First-principles data

RPA@PBEsol on r2SCAN+rVV10 geometries run on bilayer of H-MoSTe (Te-Mo-S from the bottom) on WSe2 midway between AbA BaB and AbA CbC stacking, registry given bottom first, anions in caps, strained to a shared lattice constant a (remark: not checked against measurements; sensitive to the layer spacing, which this method didn't relax) finished: E − E(AbA BaB) = 27.89 meV per unit cell
HSE06-D3(BJ) on r2SCAN+rVV10 geometries run on an antiparallel bilayer of MoS2 midway between AbA BaB and AbA CbC stacking, sites lettered from the bottom, anions in capitals (remark: not checked against measurements; sensitive to the layer spacing, which this method didn't relax) finished: E − E(AbA BaB) = 29.61 meV per unit cell
r2SCAN+rVV10 run on bilayer of WSSe (S-W-Se from the bottom) with its upper layer shifted 1/6 of the cell's long diagonal from AbA AcA stacking, sites lettered from the bottom, anions in capitals, AbA BaB is at 1/3 (remark: not checked against measurements) finished: E − E(AbA BaB) = 44.29 meV per unit cell, van der Waals gap (distance between facing atomic planes) = 3.530 angstrom, electrostatic potential offset between vacuum plateaus (top minus bottom) = 1381.2 mV
optB86b-vdW run on a bilayer of WSSe (S-W-Se from the bottom) on WSe2 in AbA AcA stacking, sites lettered from the bottom, anions in capitals, strained to a common lattice (remark: not checked against measurements; sensitive to the choice of valence shells) finished: E − E(AbA BaB) = 70.87 meV per unit cell, van der Waals gap (distance between facing atomic planes) = 3.685 angstrom
rev-vdW-DF2 run on WSe2/H-WSTe heterobilayer (AbA CbC stacking, Janus layer S–W–Te, all listed bottom to top), registry given bottom first, anions in caps, strained to a shared lattice constant a (remark: not checked against measurements; sensitive to the choice of valence shells) finished: E − E(AbA BaB) = 12.87 meV per unit cell, van der Waals gap (distance between facing atomic planes) = 3.105 angstrom
HSE06-D3(BJ) on r2SCAN+rVV10 geometries run on antiparallel MoS2/WS2 van der Waals bilayer with stacking sequence AbA/CbC (bottom layer first), registry given bottom first, anions in caps, strained to a shared lattice constant a (remark: not checked against measurements; sensitive to the layer spacing, which this method didn't relax) finished: E − E(AbA BaB) = 20.87 meV per unit cell
DFT (LDA) run on bilayer of MoSSe (S-Mo-Se from the bottom) in AbA AcA stacking, stacking order: bottom → top, anions: uppercase (remark: not checked against measurements) finished: E − E(AbA BaB) = 72.66 meV per unit cell, van der Waals gap (distance between facing atomic planes) = 3.667 angstrom, electrostatic potential offset between vacuum plateaus (top minus bottom) = 1371.1 mV
r2SCAN+rVV10 run on bilayer of WSSe (S-W-Se from the bottom) on MoSe2 with its upper layer shifted 1/6 of the cell's long diagonal from AbA AcA stacking, sites lettered from the bottom, anions in capitals, strained to a common lattice, AbA BaB is at 1/3 (remark: not checked against measurements) finished: E − E(AbA BaB) = 44.95 meV per unit cell, van der Waals gap (distance between facing atomic planes) = 3.517 angstrom, electrostatic potential offset between vacuum plateaus (top minus bottom) = 674.7 mV